Computed values

Crystal & Symmetry & System & Method & Remark & Result \\
\hline
La-doped wurtzite AlN (16.7% of cations replaced), dopants in full columns along [0001] & - & Al40La8N48 supercell, cell shape and volume relaxed to zero stress & HSE & not checked against measurements & a lattice parameter 3.245 Å; c 5.180 Å \\
rock salt Al0.75Sc0.25N with Zn on 12.5% of the cation sites and compensating vacancies on 4.17% of the N sites & - & stress-free, one quasi-random Al30Sc12Zn6N46 cell & GGA-PBEsol & not checked against measurements & a lattice parameter 4.206 Å \\
rhombohedral Ca3Cu2Al7 & R-3m, No. 166 & - & r²SCAN & - & hexagonal lattice constant a 5.556 Å; hexagonal lattice constant c 25.660 Å \\
polar orthorhombic (Pca21) Hf0.5Zr0.5O2 with N on 9.38% of the anion sites and compensating vacancies on 4.69% of the O sites & - & stress-free, one quasi-random Hf16Zr16O55N6 cell & HSE & not checked against measurements; the polar phase is strongly distorted; a more distorted form of the stress-free polar phase is lower & a lattice parameter 5.220 Å; lattice parameter b 5.080 Å; c 5.088 Å \\
polar orthorhombic (Pca21) Hf0.5Zr0.5O2 with Ni on 6.25% of the cation sites and compensating vacancies on 3.12% of the O sites & - & fully relaxed Hf15Zr15Ni2O62 supercell, one special quasi-random structure & LDA & not checked against measurements & a lattice parameter 5.172 Å; lattice parameter b 4.993 Å; c 5.026 Å \\
polar orthorhombic (Pca21) ZrO2 with Ba on 3.12% of the cation sites and compensating vacancies on 1.56% of the O sites & - & (001) film, +2% biaxial strain, one Zr31BaO63 SQS & r²SCAN & not checked against measurements & a lattice parameter 5.414 Å; lattice parameter b 5.176 Å; c 5.071 Å \\
layered hexagonal (held flat) AlN with La on 8.33% of the cation sites & - & clamped to the wurtzite phase's (0001) plane at +2% biaxial strain, one quasi-random Al44La4N48 cell & r2SCAN+rVV10 & not checked against measurements & a lattice parameter 3.243 Å; c 4.560 Å \\
AlN in the flat-layer P6_3/mmc-type hexagonal structure (planarity imposed), with Ca on 8.33% and Hf on 8.33% of cation sites & - & fully relaxed Al40Ca4Hf4N48 supercell, one special quasi-random structure & LDA & not checked against measurements & a lattice parameter 3.364 Å; c 4.242 Å \\